the Σ57 (445)[1-10] symmetric tilt grain boundary in fcc Cu was studied in PBEsol + Landauer transport (remark: the same calculation in r2SCAN missed its lab check; a lower structure may exist), where its areal resistance equals 0.104 fΩ m², its R̄ equals 10.4 % and its Landauer conductance per unit cross-sectional area equals 0.9985 ×10¹⁵ S/m².
the asymmetric 33.6° grain boundary (-2 -13 5)/(-3 -3 2) (Σ33) in L12 Al3Sc was studied in LAK + Landauer transport (remark: the same calculation in r2SCAN missed its lab check on pure metals' clean boundaries; a lower structure may exist; a form of nearly equal energy has another resistance), where its areal resistance equals 1.95 fΩ m², its mean probability of electron backscattering into the ($\bar{2}$ $\bar{1}$3 5) grain for incidence from that grain equals 53.3 %, its mean probability of electron backscattering into the ($\bar{3}$ $\bar{3}$ 2) grain for incidence from that grain equals 51.3 % and its Landauer conductance per unit cross-sectional area equals 0.2688 ×10¹⁵ S/m².
Within PBEsol + Landauer transport, the Σ61 (11 1 0)[001] symmetric tilt grain boundary in bcc Mo (remark: the same calculation in r2SCAN missed its lab check) is found to have an areal resistance of 0.306 fΩ m², a R̄ of 28.1 % and a Landauer conductance per unit cross-sectional area of 0.9162 ×10¹⁵ S/m².
Within PBEsol + Landauer transport, the C54 TiSi$_{2}$(001)/TiSi$_{2}$(001) interface with 3.4 O atoms/nm² (order: bottom to top, close-packed rows: parallel, axis convention: a < b < c) (remark: the same calculation in r2SCAN missed its lab check on sharp joins of pure metals; an idealized interface) is found to have an areal resistance of 1.23 fΩ m², a R̄ of 39.8 % and a Landauer conductance per unit cross-sectional area of 0.3237 ×10¹⁵ S/m².
Within PBEsol + Landauer transport, the Σ41 (910)[001] symmetric tilt grain boundary in bcc Nb (remark: the same calculation in r2SCAN missed its lab check; may depend on the cell's size) is found to have an areal resistance of 0.370 fΩ m², a R̄ of 41.9 % and a Landauer conductance per unit cross-sectional area of 1.133 ×10¹⁵ S/m².
Within PBEsol + Landauer transport, the Σ19 (331)[1-10] symmetric tilt grain boundary in rock-salt TaC (remark: the same calculation in r2SCAN missed its lab check on pure metals' clean boundaries) is found to have an areal resistance of 2.43 fΩ m², a R̄ of 72.9 % and a Landauer conductance per unit cross-sectional area of 0.2994 ×10¹⁵ S/m².
the (11$\bar{2}$6)[1$\bar{1}$00] symmetric tilt grain boundary of hcp Re was studied in r2SCAN + Landauer transport (remark: this method missed its lab check; may not be converged), where its areal resistance equals 0.840 fΩ m², its R̄ equals 54.2 % and its Landauer conductance per unit cross-sectional area equals 0.6446 ×10¹⁵ S/m².
the asymmetric 52.2° grain boundary (3 -4 0)/(2 -11 10) (Σ75) in bcc W was studied in PBEsol + Landauer transport (remark: the same calculation in r2SCAN missed its lab check), where its areal resistance equals 1.47 fΩ m², its mean probability of electron backscattering into the (3 $\bar{4}$ 0) grain for incidence from that grain equals 56.6 %, its mean probability of electron backscattering into the (2 $\bar{1}$1 10) grain for incidence from that grain equals 57.1 % and its Landauer conductance per unit cross-sectional area equals 0.3856 ×10¹⁵ S/m².
the Σ9 (110) twist grain boundary in fcc Rh was studied in PBEsol + Landauer transport (remark: the same calculation in r2SCAN missed its lab check), where its areal resistance equals 0.420 fΩ m², its R̄ equals 49.1 % and its Landauer conductance per unit cross-sectional area equals 1.170 ×10¹⁵ S/m².
Within LAK + Landauer transport, the metal-to-metal interface of fcc Ir(111) with an interfacial F dose of 6.9 × 10¹⁴ at/cm² (bottom-to-top order, close-packed directions parallel, both leads aligned) (remark: the same calculation in r2SCAN missed its lab check on sharp joins of pure metals; an idealized interface; a lower structure may exist) is found to have an areal resistance of 0.858 fΩ m², a R̄ of 61.5 % and a Landauer conductance per unit cross-sectional area of 0.7168 ×10¹⁵ S/m².
Within LAK + Landauer transport, the Σ5 (210)[001] symmetric tilt grain boundary in CsCl-type RuAl (remark: the same calculation in r2SCAN missed its lab check on pure metals' clean boundaries) is found to have an areal resistance of 1.94 fΩ m², a R̄ of 72.1 % and a Landauer conductance per unit cross-sectional area of 0.3709 ×10¹⁵ S/m².
the (31-44) twin boundary in hcp Ru was studied in PBEsol + Landauer transport (remark: the same calculation in r2SCAN missed its lab check), where its areal resistance equals 0.605 fΩ m², its R̄ equals 50.0 % and its Landauer conductance per unit cross-sectional area equals 0.8266 ×10¹⁵ S/m².
Within PBEsol + spin-orbit coupling + Landauer transport, the Σ29 (423)[11-2] symmetric tilt grain boundary in bcc Ta (remark: the same calculation in r2SCAN missed its lab check) is found to have an areal resistance of 0.654 fΩ m², a R̄ of 53.5 % and a Landauer conductance per unit cross-sectional area of 0.8171 ×10¹⁵ S/m².
the (103)[010] symmetric tilt grain boundary in θ-CuAl2 was studied in PBEsol + Landauer transport (remark: the same calculation in r2SCAN missed its lab check on pure metals' clean boundaries; may include another fault beside the boundary), where its areal resistance equals 0.778 fΩ m², its R̄ equals 46.2 % and its Landauer conductance per unit cross-sectional area equals 0.5938 ×10¹⁵ S/m².
the Σ29 (423)[11-2] symmetric tilt grain boundary in fluorite NiSi2 was studied in LAK + Landauer transport (remark: the same calculation in r2SCAN missed its lab check on pure metals' clean boundaries), where its areal resistance equals 3.60 fΩ m², its R̄ equals 66.1 % and its Landauer conductance per unit cross-sectional area equals 0.1835 ×10¹⁵ S/m².
the Σ7 (321)[-111] symmetric tilt grain boundary in CsCl-type NiAl was studied in r2SCAN + Landauer transport (remark: this method missed its lab check on pure metals' clean boundaries), where its areal resistance equals 0.741 fΩ m², its R̄ equals 43.6 % and its Landauer conductance per unit cross-sectional area equals 0.5888 ×10¹⁵ S/m².
Within r2SCAN + Landauer transport, the fcc Cu(001) / Si-terminated C11b MoSi2(001) junction (stack order bottom → top, 8:5 coincidence-lattice match, strained by at most 0.1%, twist angle 18° between consecutive crystals' close-packed rows) (remark: this method missed its lab check on sharp joins of pure metals; an idealized interface; sensitive to the cell, as the crystal has few channels; it has moments that may be an artifact) is found to have an areal resistance of 37.2 fΩ m², an average electron reflection coefficient, incident from the bottom Cu of 97.8 %, an average reflection probability of electrons arriving from the overlying MoSi$_{2}$ of 80.4 % and a Landauer conductance per unit cross-sectional area of 0.02395 ×10¹⁵ S/m².
Within LAK + Landauer transport, the fcc Al(111) / Si-terminated fluorite NiSi2(111) junction (stack order bottom → top, 13:7 coincidence-lattice match, strained by at most 0.5%, twist angle 5° between consecutive crystals' close-packed rows) (remark: the same calculation in r2SCAN missed its lab check on sharp joins of pure metals; an idealized interface) is found to have an areal resistance of 1.95 fΩ m², an average electron reflection coefficient, incident from the bottom Al of 77.7 %, an average reflection probability of electrons arriving from the overlying NiSi$_{2}$ of 42.7 % and a Landauer conductance per unit cross-sectional area of 0.3092 ×10¹⁵ S/m².
Within PBEsol + Landauer transport, the Cu(111) (A1)/Ru(0001) (A3) interphase boundary containing 14.9 O atoms nm⁻² (stack order bottom → top, 13:12 coincidence-lattice match, strained by at most 1.4%, twist angle 16° between consecutive crystals' close-packed rows) (remark: the same calculation in r2SCAN missed its lab check on sharp joins of pure metals; an idealized interface) is found to have an areal resistance of 2.91 fΩ m², an average electron reflection coefficient, incident from the bottom Cu of 75.3 %, an average electron reflection coefficient, incident from the top Ru of 84.1 % and a Landauer conductance per unit cross-sectional area of 0.2736 ×10¹⁵ S/m².
the hcp Ru(0001) / 7.2 C atoms per nm² / CsCl-type RuAl(110) junction (layers bottom-up, 15:8 surface cells, max. strain 2%, close-packed directions parallel) was studied in PBEsol + Landauer transport (remark: the same calculation in r2SCAN missed its lab check on sharp joins of pure metals; an idealized interface), where its areal resistance equals 1.64 fΩ m², its average electron reflection coefficient, incident from the bottom Ru equals 73.8 %, its average reflection probability of electrons arriving from the overlying RuAl equals 68.2 % and its Landauer conductance per unit cross-sectional area equals 0.4331 ×10¹⁵ S/m².
the antiphase boundary on (1 0 0) with displacement vector 1/3[0 0 1] in C11b MoSi2 was studied in r2SCAN + Landauer transport (remark: this method missed its lab check on pure metals' clean boundaries; sensitive to the cell, as the crystal has few channels), where its areal resistance equals 9.82 fΩ m², its R̄ equals 51.6 % and its Landauer conductance per unit cross-sectional area equals 0.05257 ×10¹⁵ S/m².
Within LAK + Landauer transport, the boundary in a bicrystal of WC-type MoP twinned on (21$\bar{3}$1) (remark: the same calculation in r2SCAN missed its lab check on pure metals' clean boundaries) is found to have an areal resistance of 1.94 fΩ m², a R̄ of 54.2 % and a Landauer conductance per unit cross-sectional area of 0.2788 ×10¹⁵ S/m².
the asymmetric 50.1° grain boundary (2 -3 0)/(-2 8 -7) (Σ39) in CsCl-type IrAl was studied in PBEsol + spin-orbit coupling + Landauer transport (remark: the same calculation in r2SCAN missed its lab check on pure metals' clean boundaries; may not be converged), where its areal resistance equals 9.25 fΩ m², its mean probability of electron backscattering into the (2 $\bar{3}$ 0) grain for incidence from that grain equals 73.8 %, its mean probability of electron backscattering into the ($\bar{2}$ 8 $\bar{7}$) grain for incidence from that grain equals 74.1 % and its Landauer conductance per unit cross-sectional area equals 0.07996 ×10¹⁵ S/m².
Within LAK + Landauer transport, the fcc Ir(111) / 1 atomic plane of bcc W(110) / fcc Ir(111) junction (bottom-to-top order, 15:14:15 commensurate interface supercell (surface cells per layer), max. strain 1.8%, layer-to-layer twist of close-packed rows 11°, then 11°, top electrode twinned with respect to the bottom one) (remark: the same calculation in r2SCAN missed its lab check on sharp joins of pure metals; an idealized interface; a layer is distorted or partly rebuilt) is found to have an areal resistance of 1.14 fΩ m², a R̄ of 67.7 % and a Landauer conductance per unit cross-sectional area of 0.5955 ×10¹⁵ S/m².
Within LAK + Landauer transport, the boundary in a bicrystal of MnP-type NiSi twinned on (103) (remark: the same calculation in r2SCAN missed its lab check on pure metals' clean boundaries; a lower structure may exist) is found to have an areal resistance of 2.26 fΩ m², a R̄ of 55.9 % and a Landauer conductance per unit cross-sectional area of 0.2469 ×10¹⁵ S/m².
the Σ9 (111)/(-1-15)[1-10] asymmetric tilt grain boundary in rock-salt ZrN was studied in r2SCAN + Landauer transport (remark: this method missed its lab check on pure metals' clean boundaries; may not be converged), where its areal resistance equals 1.71 fΩ m², its mean probability of electron backscattering into the (111) grain for incidence from that grain equals 67.1 %, its mean probability of electron backscattering into the ($\bar{1}$$\bar{1}$5) grain for incidence from that grain equals 64.6 % and its Landauer conductance per unit cross-sectional area equals 0.3845 ×10¹⁵ S/m².
two MnP-type PtSi(010) crystals separated by 7 atomic planes of rock-salt TiN(111) with N termination (bottom-to-top order, 3:13:3 commensurate interface supercell (surface cells per layer), max. strain 2.8%, layer-to-layer twist of close-packed rows 1°, then 1°) was studied in PBEsol + spin-orbit coupling + Landauer transport (remark: the same calculation in r2SCAN missed its lab check on sharp joins of pure metals; an idealized interface; a lower structure may exist), where its areal resistance equals 7.13 fΩ m², its R̄ equals 74.1 % and its Landauer conductance per unit cross-sectional area equals 0.1039 ×10¹⁵ S/m².
the bcc Mo(110) / 7.1 O atoms per nm² / bcc W(110) junction (bottom-to-top order, ≤0.3% strain, close-packed directions aligned) was studied in PBEsol + spin-orbit coupling + Landauer transport (remark: the same calculation in r2SCAN missed its lab check on sharp joins of pure metals; an idealized interface), where its areal resistance equals 1.21 fΩ m², its average electron reflection coefficient, incident from the bottom Mo equals 62.9 %, its average electron reflection coefficient, incident from the top W equals 42.3 % and its Landauer conductance per unit cross-sectional area equals 0.4343 ×10¹⁵ S/m².
Within PBEsol + Landauer transport, the CsCl-type IrAl(110) / about 10 Å of melt-quenched TiN / CsCl-type IrAl(110) junction (energetically most favorable of 3 small supercell samples, bottom-to-top layer order, in-plane alignment with close-packed rows parallel) (remark: the same calculation in r2SCAN missed its lab check on sharp joins of pure metals; a learned potential made the glass) is found to have an areal resistance of 14.1 fΩ m², a R̄ of 82.0 % and a Landauer conductance per unit cross-sectional area of 0.05828 ×10¹⁵ S/m².
Within LAK + Landauer transport, the Σ = 11 (332) symmetrical [1$\bar{1}$0] tilt boundary in f.c.c. silver (remark: the same calculation in r2SCAN missed its lab check) is found to have an areal resistance of 0.162 fΩ m², a R̄ of 12.4 % and a Landauer conductance per unit cross-sectional area of 0.7636 ×10¹⁵ S/m².
Within PBEsol + spin-orbit coupling + Landauer transport, the bcc W(110) / D023 Al3Zr(114) junction (listed from the bottom up, matched at 16:2 surface cells, strained by up to 1.6%, each crystal's close-packed rows turned from the last one's by 15°) (remark: the same calculation in r2SCAN missed its lab check on sharp joins of pure metals; an idealized interface) is found to have an areal resistance of 2.67 fΩ m², an average electron reflection coefficient, incident from the bottom W of 71.0 %, an average reflection probability of electrons arriving from the overlying Al$_{3}$Zr of 44.0 % and a Landauer conductance per unit cross-sectional area of 0.2155 ×10¹⁵ S/m².
Within r2SCAN + Landauer transport, the bcc Mo(110) / C11b WSi2(110) junction (stack order bottom → top, 10:4 coincidence-lattice match, strained by at most 0.7%, twist angle 5° between consecutive crystals' close-packed rows) (remark: this method missed its lab check on sharp joins of pure metals; an idealized interface; sensitive to the cell, as the crystal has few channels; a lower structure may exist) is found to have an areal resistance of 8.75 fΩ m², an average electron reflection coefficient, incident from the bottom Mo of 93.3 %, an average reflection probability of electrons arriving from the overlying WSi$_{2}$ of 41.7 % and a Landauer conductance per unit cross-sectional area of 0.07712 ×10¹⁵ S/m².